Compound & Space group & System & Functional & Remark & Result \\
\hline
AlB2-type ScB2 & P6/mmm & - & MS0 & - & density of states within about 0.2 eV of the Fermi level 0.285 states/eV per atom; mean Fermi velocity 6.119 10⁵ m/s \\
V2TaSi2 & P4/mbm & - & PBEsol & doubtful: the average over energy may be far from the value at the Fermi level itself, and can even change the other way & density of states within about 0.2 eV of the Fermi level 0.818 states/eV per atom \\
WC-type NbN & - & at 5 GPa & LDA & - & density of states within about 0.2 eV of the Fermi level 0.128 states/eV per atom \\
HfV$_{2}$O & Cmmm, No. 65 & - & LAK & - & density of states within about 0.2 eV of the Fermi level 0.635 states/eV per atom; mean Fermi velocity 3.110 10⁵ m/s; spin polarisation near the Fermi level 17.21 %; largest spin moment on one atom 0.710 μB \\
Ba$_{2}$MgCu & R3m, No. 160 & on the lattice of Ba2MgPd & SCAN & - & density of states within about 0.2 eV of the Fermi level 0.847 states/eV per atom; mean Fermi velocity 3.706 10⁵ m/s \\
Ca2BiSb2 & Immm & +2.4% biaxial strain in the (100) plane & PBEsol+D3(BJ) & - & density of states within about 0.2 eV of the Fermi level 0.413 states/eV per atom; energy relative to the unstrained cell 6.353 meV/atom; mean in-plane stress, positive in tension 1.482 GPa \\
MgAu$_{4}$Sn & F$\bar{4}$3m, No. 216 & - & LDA & - & density of states within about 0.2 eV of the Fermi level 0.350 states/eV per atom; shear modulus (Hill average) 32.51 GPa; Young's modulus (Hill average) 90.28 GPa; elastic constant C11 159.2 GPa; elastic constant C12 123.0 GPa; elastic constant C44 48.15 GPa \\
Cu$_{2}$Sn & P$\bar{3}$m1, No. 164 & on the lattice of Cu2Al & PBEsol & - & density of states within about 0.2 eV of the Fermi level 0.293 states/eV per atom \\
PtNbSe$_{4}$ & P2/m, No. 10 & on the lattice of ZrNbSe4 & LDA & - & density of states within about 0.2 eV of the Fermi level 0.546 states/eV per atom \\
ScAlSi & I4$_{1}$md, No. 109 & - & PBEsol & - & density of states within about 0.2 eV of the Fermi level 0.214 states/eV per atom; shear modulus (Hill average) 45.18 GPa; Young's modulus (Hill average) 116.8 GPa; elastic constant C11 142.8 GPa; elastic constant C12 59.54 GPa; elastic constant C13 69.73 GPa \\
CaCdGe & P4/nmm, No. 129 & - & optPBE-vdW & - & density of states within about 0.2 eV of the Fermi level 0.206 states/eV per atom \\
Ta$_{3}$Mn$_{2}$Fe & P4/mmm, No. 123 & on the lattice of V3Mn2Fe & LDA & - & density of states within about 0.2 eV of the Fermi level 0.553 states/eV per atom; largest spin moment on one atom 0.000 μB \\